Simulation summary

Formula  System  Theory  Remark  Bond dissociation energy at 0 K [eV]
the gas-phase dissociation SiClI → SiCl + I  -  r2SCAN-D4//ωB97X-D3(BJ)  not checked against measurements  2.96
dissociation of NHF2 into NF2 and H in the gas phase  -  B2GP-PLYP-D3(BJ)//ωB97X-D3(BJ)  not checked against measurements  3.00
gas-phase dissociation MoCp2(OH) → MoCp(OH) + Cp  -  r2SCAN-D4//ωB97X-D3(BJ)  not checked against measurements  3.09
the gas-phase dissociation Mg(NMe2) → Mg + NMe2  -  PBE0-D3(BJ)//ωB97X-D3(BJ)  not checked against measurements  1.24
removal of NH2 from gaseous RuF2(NH2) to leave RuF2  -  B2GP-PLYP-D3(BJ)//ωB97X-D3(BJ)  not checked against measurements; a ground state's spin is unsure  2.10
gas-phase dissociation GaMe2(OH) → GaMe(OH) + CH3  -  r2SCAN-D4//ωB97X-D3(BJ)  not checked against measurements  2.91
gas-phase dissociation Rh(acac)(chd) → Rh(chd) + acac  acac: acetylacetonato, chd: 1,3-cyclohexadiene  r2SCAN-D4//ωB97X-D3(BJ)  not checked against measurements  4.70
the gas-phase dissociation NbFCl2 → NbCl2 + F  -  r2SCAN-D4//ωB97X-D3(BJ)  not checked against measurements  5.89
the gas-phase dissociation PtOCl → PtCl + O  -  ωB97M-V//ωB97X-D3(BJ)  not checked against measurements; unsure, as CCSD(T) disagrees; a ground state's spin is unsure; spin-contaminated  3.60
gas-phase dissociation tmeda → CH2NMe2 + CH2NMe2  parent molecule: tetramethylethylenediamine  B2GP-PLYP-D3(BJ)//ωB97X-D3(BJ)  not checked against measurements  2.88
gas-phase dissociation WOF4(NHMe2) → WOF4 + HNMe2  -  B2GP-PLYP-D3(BJ)//ωB97X-D3(BJ)  not checked against measurements  1.32
dissociation of TaF4Cl into TaF3Cl and F in the gas phase  -  r2SCAN-D4//ωB97X-D3(BJ)  not checked against measurements  6.00
gas-phase dissociation AlHEt2 → AlHEt + C2H5  -  r2SCAN-D4//ωB97X-D3(BJ)  not checked against measurements  2.94
dissociation of ICl2 into ICl and Cl in the gas phase  -  CCSD(T)//ωB97X-D3(BJ)  not checked against measurements  0.78
the gas-phase dissociation GaH(NMe2) → Ga(NMe2) + H  -  r2SCAN-D4//ωB97X-D3(BJ)  not checked against measurements  1.45
gas-phase dissociation BCl(NEt2) → B(NEt2) + Cl  -  ωB97M-V//ωB97X-D3(BJ)  not checked against measurements  3.65
dissociation of GeH2Br2 into GeH2Br and Br in the gas phase  -  ωB97M-V//ωB97X-D3(BJ)  not checked against measurements  3.34
the gas-phase dissociation ReOCl3 → ReCl3 + O  -  PBE0-D3(BJ)//ωB97X-D3(BJ)  not checked against measurements  6.17
gas-phase dissociation GeMeF2 → GeMeF + F  -  PBE0-D3(BJ)//ωB97X-D3(BJ)  not checked against measurements  3.85
bond breaking in a free CN molecule to give neutral N and C atoms  parent molecule: cyano radical  CCSD(T)//ωB97X-D3(BJ)  not checked against measurements  7.55
gas-phase dissociation GeH2(NCMe) → GeH2 + MeCN  NCMe: acetonitrile  PBE0-D3(BJ)//ωB97X-D3(BJ)  not checked against measurements  0.76
gas-phase dissociation HfI(NMe2)3 → HfI(NMe2)2 + NMe2  -  B2GP-PLYP-D3(BJ)//ωB97X-D3(BJ)  not checked against measurements  4.39
dissociation of WI5 into WI4 and I in the gas phase  -  ωB97M-V//ωB97X-D3(BJ)  not checked against measurements  0.93
the gas-phase dissociation OSiMe3 → SiMe3 + O  parent molecule: trimethylsiloxyl radical  PBE0-D3(BJ)//ωB97X-D3(BJ)  not checked against measurements  4.84
the gas-phase dissociation CHF2CHF → CHF2 + CHF  parent molecule: 1,2,2-trifluoroethyl radical  B2GP-PLYP-D3(BJ)//ωB97X-D3(BJ)  not checked against measurements  3.78
removal of OCH2CF3 from gaseous GaCl2(OCH2CF3) to leave GaCl2  -  ωB97M-V//ωB97X-D3(BJ)  not checked against measurements  3.75
gas-phase dissociation MgCl(NHtBu) → Mg(NHtBu) + Cl  -  r2SCAN-D4//ωB97X-D3(BJ)  not checked against measurements  4.82
the gas-phase dissociation Si(CH2tBu)(OMe)3 → Si(OMe)3 + CH2tBu  -  ωB97M-V//ωB97X-D3(BJ)  not checked against measurements  4.13
removal of GeH3 from gaseous Ge(GeH3)Cl3 to leave GeCl3  -  PBE0-D3(BJ)//ωB97X-D3(BJ)  not checked against measurements  2.82
the gas-phase dissociation ZrCl4(CO) → ZrCl4 + CO  -  B2GP-PLYP-D3(BJ)//ωB97X-D3(BJ)  not checked against measurements  0.28
gas-phase dissociation Sb(vinyl)3 → Sb(vinyl)2 + C2H3  -  CCSD(T)//ωB97X-D3(BJ)  not checked against measurements  2.73
the gas-phase dissociation Mo(EtCp)(CO)2(NO) → Mo(EtCp)(CO)2 + NO  -  PBE0-D3(BJ)//ωB97X-D3(BJ)  not checked against measurements  3.45